r2SCAN+rVV10 run on Sm5Sr16K3SbAsS22 (Cm, monoclinic) finished: volume per atom = 27 Å³ per atom
r2SCAN run on GaTiRh2 (C2/m, monoclinic) finished: B0 = 213 GPa
r2SCAN run on Ti2Hf2C3 (C2/m, monoclinic), H at an interstitial site (H_i) finished: binding energy of a single interstitial H atom = 0.70 eV, relaxation volume Ω_rel of an interstitial hydrogen atom = 0.0 Å³, ΔM_tot of the cell on adding one H atom = 0.00 μB
r2SCAN run on Rh4Mg4ScLu (P4/mmm, tetragonal) finished: formation energy per atom = -0.7 eV atom⁻¹